Calculated properties

| Formula | Space group | Case | Method | Remark | Result |
|---|---|---|---|---|---|
| hafnium(IV) silicate | I4_1/amd | defect pair of a B dopant on a Si site and an Al dopant on a Si site, most stable geometry for each charge state | HSEsol | not checked against measurements | relaxation volume of the defect with charge 0 3.1 Å^3; rate of change of formation energy with (001) in-plane biaxial tensile strain at charge 0 -1 meV/%; rate of change of the formation energy with uniaxial-stress tensile strain along [100], q = 0, lowest value over orientations -61 meV/%; strain derivative of the defect formation energy for uniaxial stress along [100] (tensile strain positive), charge state 0, maximum over defect orientations 60 meV/% |
| wurtzite BeO | P63mc | Li on Be's site next to interstitial H, in its lowest form at each charge | DD-r2SCAN | the pair may not be bound; not checked against measurements | charge-state -2 relaxation volume, Fermi level pinned to the valence band edge 12.4 Å^3; ΔV_rel (q = -2, EF = EC) -3.9 Å^3; dE_f/dε_∥ ((001) biaxial strain, tension positive, charge state -2, EF = E_VBM) -416 meV/%; minimum ∂E_form/∂ε over orientations, uniaxial tension along [100] with lateral relaxation, charge state -2, Fermi level at Ev -164 meV/%; maximum strain derivative of the defect formation energy over orientations, uniaxial tension along [100], charge state -2, Fermi level at the VBM -153 meV/% |
| iridium monosilicide | Pnma | interstitial I atom, ground-state site, kick-out geometry with I on the Si site, I neighbors: 6 Ir and 3 Si, matrix Si shifted off-lattice | DFT-r2SCAN | rough, from a coarse k-mesh | trace of the relaxation volume tensor 26.3 Å^3 |
| CoSi2 | Fm-3m | Al on Si's site near Si on Co's site | DFT-r2SCAN | - | relaxation volume V_rel calculated with a supercell of 192 lattice sites 10.2 Å^3; minimum interatomic distance between the defect atom and Co 2.33 Å; QTAIM charge of the Al defect atom 2.18 e |
| ordered Hf0.5Zr0.5O2 | Pc | defect pair of an interstitial H atom and an Y dopant on a Hf site, ordered alloy, ground-state structure in each charge state | DD-r2SCAN | not checked against measurements | charge-state -2 relaxation volume, Fermi level pinned to the valence band edge 9.8 Å^3; ΔV_rel (q = -2, EF = EC) 5.5 Å^3; dE_f/dε_∥ ((001) biaxial strain, tension positive, charge state -2, EF = E_VBM) -97 meV/%; strain coefficient of the formation energy for uniaxial stress along [100], tension positive, charge state q = -2, EF = VBM 24 meV/% |
| sinoite (disilicon dinitride oxide) | - | defect pair of an O antisite on the N site and a B dopant on a Si site, most stable geometry for each charge state | DFT-HSE06 | not checked against measurements | charge-state +1 relaxation volume, Fermi level pinned to the valence band edge -7.6 Å^3; ΔV_rel (q = +1, EF = EC) 1.7 Å^3 |
| α-elemental tantalum | - | defect pair of a vacancy and substitutional Pd, in the lowest-lying minimum on its diffusion path | DFT-PBEsol | this method missed its lab check | trace of the relaxation volume tensor -11.6 Å^3 |
| gallium mononitride | - | defect pair of a Si dopant on a Ga site and a Cd dopant on a Ga site, most stable geometry for each charge state | DFT-HSE06 | not checked against measurements | charge-state +1 relaxation volume, Fermi level pinned to the valence band edge 3.3 Å^3; ΔV_rel (q = +1, EF = EC) 9.4 Å^3; dE_f/dε_∥ ((001) biaxial strain, tension positive, charge state +1, EF = E_VBM) -73 meV/%; minimum ∂E_form/∂ε over orientations, uniaxial tension along [100] with lateral relaxation, charge state +1, Fermi level at Ev -65 meV/%; maximum strain derivative of the defect formation energy over orientations, uniaxial tension along [100], charge state +1, Fermi level at the VBM 3 meV/% |
| tungsten monocarbide | P-6m2 | interstitial F atom, most favorable position, F surrounded by 3 W and 6 C atoms | DFT-r2SCAN | rough, from a coarse k-mesh | trace of the relaxation volume tensor 9.8 Å^3 |
| cubic yttrium sesquioxide | Ia-3 | defect pair of an O vacancy and a Cl dopant on an O site, in the lowest-lying minimum on its diffusion path | DFT-PBEsol | a rival form or path lies close; not checked against measurements | charge-state +1 relaxation volume, Fermi level pinned to the valence band edge 13.6 Å^3; ΔV_rel (q = +1, EF = EC) 17.7 Å^3 |
| baddeleyite-type hafnium(IV) oxide | - | defect pair of a Ta dopant on a Hf site and a Ba dopant on a Hf site, most stable geometry for each charge state | DFT-HSE06 | not checked against measurements | charge-state -2 relaxation volume, Fermi level pinned to the valence band edge 17.3 Å^3; ΔV_rel (q = -2, EF = EC) 17.2 Å^3 |
| 4H-carborundum | - | defect pair of a Si antisite on the C site and an O dopant on a C site, most stable geometry for each charge state | DFT-HSE06 | not checked against measurements | relaxation volume of the defect with charge 0 16.8 Å^3; rate of change of formation energy with (001) in-plane biaxial tensile strain at charge 0 -388 meV/%; rate of change of the formation energy with uniaxial-stress tensile strain along [100], q = 0, lowest value over orientations -241 meV/%; strain derivative of the defect formation energy for uniaxial stress along [100] (tensile strain positive), charge state 0, maximum over defect orientations 9 meV/% |
| rutile germanium(IV) oxide | - | defect pair of a Si dopant on a Ge site and an Al dopant on a Ge site, most stable geometry for each charge state | DFT-HSE06 | not checked against measurements | relaxation volume of the defect with charge 0 -4.0 Å^3 |
| gallium monophosphide | - | Sb dopant on a Ga site, most stable geometry for each charge state | DFT-r2SCAN | not checked against measurements | relaxation volume of the defect with charge 0 18.3 Å^3; rate of change of formation energy with (001) in-plane biaxial tensile strain at charge 0 -115 meV/%; strain derivative of the defect formation energy under uniaxial tension along [110], charge state 0 -57 meV/% |
| indium monophosphide | - | Bi dopant on an In site, most stable geometry for each charge state | DD-r2SCAN | - | charge-state +2 relaxation volume, Fermi level pinned to the valence band edge 12.0 Å^3; ΔV_rel (q = +2, EF = EC) 40.1 Å^3; dE_f/dε_∥ ((001) biaxial strain, tension positive, charge state +2, EF = E_VBM) -49 meV/%; strain coefficient of the formation energy for uniaxial stress along [110], tension positive, charge state q = +2, EF = VBM -24 meV/% |
| carbon | Fd-3m | defect pair of substitutional Si and substitutional Al, most stable geometry for each charge state | DFT-r2SCAN | - | charge-state +1 relaxation volume, Fermi level pinned to the valence band edge 15.6 Å^3; ΔV_rel (q = +1, EF = EC) 16.4 Å^3; dE_f/dε_∥ ((001) biaxial strain, tension positive, charge state +1, EF = E_VBM) -782 meV/%; minimum ∂E_form/∂ε over orientations, uniaxial tension along [110] with lateral relaxation, charge state +1, Fermi level at Ev -532 meV/%; maximum strain derivative of the defect formation energy over orientations, uniaxial tension along [110], charge state +1, Fermi level at the VBM -239 meV/% |
| cubic boron monoarsenide | - | interstitial Ar atom, in the lowest-lying minimum on its diffusion path | DFT-PBEsol | not checked against measurements | relaxation volume of the defect with charge 0 25.0 Å^3 |
| bixbyite diindium trioxide | Ia-3 | defect pair of a Mg dopant on an In site and a Hf dopant on an In site, most stable geometry for each charge state | DD-r2SCAN | not checked against measurements | relaxation volume of the defect with charge 0 -5.5 Å^3; (dE_f/dε_∥)_min over orientations, (001) biaxial strain, tension positive, q = 0 59 meV/%; (dE_f/dε_∥)_max over orientations, (001) biaxial strain, tension positive, q = 0 68 meV/%; rate of change of the formation energy with uniaxial-stress tensile strain along [110], q = 0, lowest value over orientations 15 meV/%; strain derivative of the defect formation energy for uniaxial stress along [110] (tensile strain positive), charge state 0, maximum over defect orientations 29 meV/% |
| beta-trisilicon tetranitride | - | defect pair of a Hf dopant on a Si site and a Ge dopant on a Si site, most stable geometry for each charge state | DFT-r2SCAN | the pair may not be bound; not checked against measurements | relaxation volume of the defect with charge 0 16.2 Å^3; rate of change of formation energy with (001) in-plane biaxial tensile strain at charge 0 -338 meV/%; rate of change of the formation energy with uniaxial-stress tensile strain along [100], q = 0, lowest value over orientations -150 meV/%; strain derivative of the defect formation energy for uniaxial stress along [100] (tensile strain positive), charge state 0, maximum over defect orientations -71 meV/% |
| molybdenum mononitride | Pnma | migration of the C interstitial, at the rate-limiting saddle point for three-dimensional migration, C adjacent to 2 N and 3 Mo, while at equilibrium C replaces one N and pushes it off its site | DFT-r2SCAN | rough, from a coarse k-mesh | trace of the relaxation volume tensor 11.8 Å^3 |
| alpha-aluminum(III) oxide | R-3c | defect pair of a Hf dopant on an Al site and a C dopant on an O site, most stable geometry for each charge state | DD-r2SCAN | not checked against measurements | charge-state -1 relaxation volume, Fermi level pinned to the valence band edge 17.3 Å^3; ΔV_rel (q = -1, EF = EC) 9.3 Å^3; dE_f/dε_∥ ((001) biaxial strain, tension positive, charge state -1, EF = E_VBM) -600 meV/%; minimum ∂E_form/∂ε over orientations, uniaxial tension along [100] with lateral relaxation, charge state -1, Fermi level at Ev -215 meV/%; maximum strain derivative of the defect formation energy over orientations, uniaxial tension along [100], charge state -1, Fermi level at the VBM -206 meV/% |
| baddeleyite (zirconium(IV) oxide) | - | defect pair of a native O interstitial and a Ta dopant on a Zr site, most stable geometry for each charge state | DD-r2SCAN | not checked against measurements | charge-state -1 relaxation volume, Fermi level pinned to the valence band edge -2.9 Å^3; ΔV_rel (q = -1, EF = EC) -3.2 Å^3; dE_f/dε_∥ ((001) biaxial strain, tension positive, charge state -1, EF = E_VBM) 126 meV/%; strain coefficient of the formation energy for uniaxial stress along [100], tension positive, charge state q = -1, EF = VBM 53 meV/% |
| beta-gallium sesquioxide | - | defect pair of a Hf dopant on a Ga site and a C dopant on an O site, most stable geometry for each charge state | DD-r2SCAN | the pair may not be bound; not checked against measurements | charge-state +1 relaxation volume, Fermi level pinned to the valence band edge 11.9 Å^3; ΔV_rel (q = +1, EF = EC) 19.1 Å^3; dE_f/dε_∥ ((001) biaxial strain, tension positive, charge state +1, EF = E_VBM) -386 meV/%; strain coefficient of the formation energy for uniaxial stress along [100], tension positive, charge state q = +1, EF = VBM -148 meV/% |
| α-quartz silicon(IV) oxide | - | defect pair of a Sn dopant on a Si site and a C dopant on a Si site, most stable geometry for each charge state | DD-r2SCAN | not checked against measurements | relaxation volume of the defect with charge 0 -14.9 Å^3; rate of change of formation energy with (001) in-plane biaxial tensile strain at charge 0 57 meV/%; rate of change of the formation energy with uniaxial-stress tensile strain along [100], q = 0, lowest value over orientations -20 meV/%; strain derivative of the defect formation energy for uniaxial stress along [100] (tensile strain positive), charge state 0, maximum over defect orientations 80 meV/% |